Calculated properties

compound, space group, case, method, remark, result
beta-Si3N4, P63/m, "Os on Si's site, net spin 1 μB at charge +1 and 0 μB at charge 0", DD-r2SCAN, "such barriers missed their lab check, and real ones can be far lower", Marcus capture barrier (hole capture at charge 0) 0.61 eV
monoclinic HfO2, #14, "H–C complex (H_i–C_O), on the O site with 3 Hf neighbours at a mean 2.08 Å, net spin 0 μB at charge +1 and 1 μB at charge 0", HISS, "it has rearranged away from the named sites; a lower electronic state was found; one charge is never the lowest (negative U); other motions may carry the capture; the carrier changes its orbital on the way; one vibration describes it poorly; the host also self-traps holes; from an extrapolated curve; such barriers missed their lab check, and real ones can be far lower", Marcus capture barrier (hole capture at charge 0) 0.02 eV
diamond cubic Si, -, "Na–Pt complex (Na_i–Pt_Si), net spin 0 μB at charge +1 and 1 μB at charge 0", r2SCAN, "the spin is unsure; the carrier changes its orbital on the way; such barriers missed their lab check, and real ones can be far lower", Marcus capture barrier (electron capture at charge +1) 0.19 eV
4H-CSi, #186, "Cl-on-C substitution (Cl_C), on the hexagonal site of C, net spin 1 μB at charge +2 and 0 μB at charge +1", HISS, "the spin is unsure; other motions may carry the capture; such barriers missed their lab check, and real ones can be far lower", Marcus capture barrier (electron capture at charge +2) 0.18 eV
beta-Ga2O3, #12, "Te-on-O substitution (Te_O), on the O site with 3 Ga neighbours at a mean 1.91 Å, net spin 1 μB at charge +5 and 0 μB at charge +4", r2SCAN, "it has rearranged away from the named sites; one charge is never the lowest (negative U); the same atoms are lower as another defect; an unsure charge correction; such barriers missed their lab check, and real ones can be far lower", Marcus capture barrier (electron capture at charge +5) 0.54 eV
alpha-quartz O2Si, -, "C-on-Si substitution (C_Si), net spin 1 μB at charge +1 and 0 μB at charge 0", HSE06, "other motions may carry the capture; one vibration describes it poorly; from an extrapolated curve; such barriers missed their lab check, and real ones can be far lower", Marcus capture barrier (electron capture at charge +1) 1.96 eV
monoclinic GaInO4Zn, #10, "vacancy–Li complex (V_O–Li_Zn), with its cations ordered, on the O site with 3 In + 1 Zn neighbours at a mean 2.12 Å, net spin 0 μB at charge +1 and 1 μB at charge 0, in a metastable form at charge +1", HISS, "one charge is never the lowest (negative U); from an extrapolated curve; such barriers missed their lab check, and real ones can be far lower", Marcus capture barrier (electron capture at charge +1) 0.09 eV; Marcus capture barrier (hole capture at charge 0) 1.46 eV
wurtzite GaN, #186, "H–vacancy complex (H_i–V_Ga), net spin 1 μB at charge +1 and 2 μB at charge 0", HSE06, "the spin is unsure; may be a broken-symmetry spin state; such barriers missed their lab check, and real ones can be far lower", Marcus capture barrier (hole capture at charge 0) 0.01 eV
bixbyite In2O3, Ia-3, "vacancy of In, on the In site with 6 O neighbours at a mean 2.19 Å, net spin 0 μB at charge -1 and 1 μB at charge -2, in a metastable form at charge -1", HISS, "one charge is never the lowest (negative U); a lower electronic state was found; one vibration describes it poorly; the host also self-traps holes; from an extrapolated curve; such barriers missed their lab check, and real ones can be far lower", Marcus capture barrier (hole capture at charge -2) 0.07 eV
diamond-cubic Ge, Fd-3m, "Ir on Ge's site, net spin 1 μB at charge 0 and 0 μB at charge -1", DD-r2SCAN, "the spin is unsure; the carrier changes its orbital on the way; such barriers missed their lab check, and real ones can be far lower", Marcus capture barrier (electron capture at charge 0) 0.00 eV; Marcus capture barrier (hole capture at charge -1) 0.22 eV
α-Al2O3, R-3c, "Cr on Al's site, net spin 1 μB at charge +2 and 2 μB at charge +1", r2SCAN, "from an extrapolated curve; such barriers missed their lab check, and real ones can be far lower", Marcus capture barrier (hole capture at charge +1) 0.22 eV
zinc-blende GeSi, -, "interstitial B atom (B_i), an ordered alloy, net spin 1 μB at charge 0 and 0 μB at charge -1, in a metastable form at charge 0", HISS, "one charge is never the lowest (negative U); such barriers missed their lab check, and real ones can be far lower", Marcus capture barrier (electron capture at charge 0) 0.07 eV; Marcus capture barrier (hole capture at charge -1) 0.11 eV